Computed values

When the complex formed by a zirconium-site vacancy and a fluorine-for-oxygen substitution (V(Zr)–F(O)) in HZO (space group Pc, monoclinic) (ordered mixed crystal) is calculated with HSE06 hybrid DFT (remark: the host may rearrange around F_O–v_Zr(0); F_O–v_Zr can rearrange into a lower defect; v_Zr(0) can rearrange into a lower defect; the host may rearrange around v_Zr(0); v_Zr can rearrange into a lower defect), the binding energy (positive if they attract) (between neutral defects) is 4.69 eV.
When Mg on Hf's site next to Ti on Hf's site in HfO2 (space group Pca21) is calculated with r2SCAN meta-GGA, the binding energy (positive if they attract) (Mg_Hf(-2) + Ti_Hf(0) → Mg_Hf–Ti_Hf(-2)) is 0.23 eV and the binding energy (positive if they attract) (Mg_Hf(-2) + Ti_Hf(-1) → Mg_Hf–Ti_Hf(-3)) is -0.22 eV.
We ran HSE06 hybrid DFT on the complex formed by a germanium-for-yttrium substitution and an aluminum-for-yttrium substitution (Ge(Y)–Al(Y)) in cubic yttrium(III) oxide (space group Ia3̄, cubic) (remark: the host may rearrange around Al_Y–Ge_Y(+3)) and found that its binding energy (positive if they attract) (Al_Y(+2) + Ge_Y(+1) → Al_Y–Ge_Y(+3)) is 0.41 eV.
We ran PBE0 on the complex formed by a nitrogen-for-oxygen substitution and an aluminum-for-zinc substitution (N(O)–Al(Zn)) in wurtzite zinc(II) oxide (space group P6₃mc, hexagonal) and found that its binding energy (positive if they attract) (Al_Zn(+1) + N_O(0) → Al_Zn–N_O(+1)) is -0.08 eV and its binding energy (positive if they attract) (Al_Zn(+1) + N_O(-1) → Al_Zn–N_O(0)) is 0.70 eV.